DFT results

compound, symmetry, functional, result, observed
TlSbO2, C2/c, r2SCAN meta-GGA, density 6.75 g/cm³; energy above competing phases 6 meV/atom; cohesive energy 3.77 eV/atom, -
MnRhTe, F-43m, r2SCAN meta-GGA, density 8.20 g/cm³; energy above competing phases 30 meV/atom; cohesive energy 4.09 eV/atom; states at Fermi level 0.43 per eV per atom, -
Re8CuSi5, P4/mmm, r2SCAN meta-GGA, density 15.16 g/cm³; energy above competing phases 110 meV/atom; cohesive energy 6.41 eV/atom; states at Fermi level 0.37 per eV per atom, -
Rb3MoO4, Pnma, r2SCAN+U, density 4.14 g/cm³; energy above competing phases -10 meV/atom, -
La3BiO, Pm-3m, r2SCAN+rVV10, density 8.29 g/cm³; energy above competing phases 99 meV/atom; cohesive energy 5.33 eV/atom; states at Fermi level 1.01 per eV per atom, -
Sn2TaSe2, Fmm2, rev-vdW-DF2, density 7.88 g/cm³; energy above competing phases 44 meV/atom; states at Fermi level 0.49 per eV per atom, -
PaN, Fm-3m, r2SCAN meta-GGA, density 13.46 g/cm³; energy above competing phases -160 meV/atom; cohesive energy 7.32 eV/atom; states at Fermi level 0.55 per eV per atom, -
K2BaNiO3, P4/mmm, r2SCAN+U, density 3.85 g/cm³; energy above competing phases 28 meV/atom, -
V2Mo2O11, P-1, r2SCAN+U, density 3.87 g/cm³; energy above competing phases 23 meV/atom, -
FeO, Ama2, r2SCAN+U, density 5.91 g/cm³; energy above competing phases 167 meV/atom, "FeO (wüstite, Fm-3m): density = 5.7 g/cm³"
Na2TiOS2, P21/c, r2SCAN+rVV10, density 2.40 g/cm³; energy above competing phases -8 meV/atom; cohesive energy 4.64 eV/atom, -
mullite-type BiMn2O5, -, r2SCAN+U, density 7.08 g/cm³; energy above competing phases -49 meV/atom, density = 7.133 g/cm³ (pycnometry)
Sc2ZrNbN4, P4/mmm, r2SCAN meta-GGA, density 6.07 g/cm³; cohesive energy 6.81 eV/atom; states at Fermi level 0.296 per eV per atom, -
SrRh2O4, Pnma, r2SCAN meta-GGA, density 7.38 g/cm³; energy above competing phases -36 meV/atom; cohesive energy 5.04 eV/atom, -
Ni6Fe3S8, R3m, r2SCAN meta-GGA, density 4.93 g/cm³; energy above competing phases 18 meV/atom; cohesive energy 4.33 eV/atom; states at Fermi level 0.49 per eV per atom, -
YAlN2, I-42d, r2SCAN meta-GGA, density 4.69 g/cm³; energy above competing phases 257 meV/atom; cohesive energy 5.86 eV/atom, -
PtTe, R-3m, r2SCAN meta-GGA, density 11.28 g/cm³; energy above competing phases -7 meV/atom; states at Fermi level 0.46 per eV per atom, -
BaMgCdBiSb, P2/m, r2SCAN meta-GGA, density 5.99 g/cm³; energy above competing phases 7 meV/atom; cohesive energy 2.69 eV/atom, -
VMoO5, P4/n, r2SCAN+rVV10, density 4.22 g/cm³; energy above competing phases 6 meV/atom; cohesive energy 5.92 eV/atom, -
CdTeSe, P213, r2SCAN+rVV10, density 6.42 g/cm³; energy above competing phases 101 meV/atom; cohesive energy 2.55 eV/atom, -
AlSiS, R-3m, r2SCAN+D4, density 2.25 g/cm³; energy above competing phases 23 meV/atom, -
HfB2O5, P31, r2SCAN meta-GGA, density 6.93 g/cm³; energy above competing phases 83 meV/atom; cohesive energy 7.06 eV/atom, -
Ti3Ru3As2P, P-6, r2SCAN+rVV10, density 8.03 g/cm³; cohesive energy 5.84 eV/atom; states at Fermi level 0.693 per eV per atom, -
CoBe2, P-62m, r2SCAN meta-GGA, density 4.81 g/cm³; energy above competing phases 182 meV/atom; cohesive energy 4.15 eV/atom; states at Fermi level 0.29 per eV per atom, -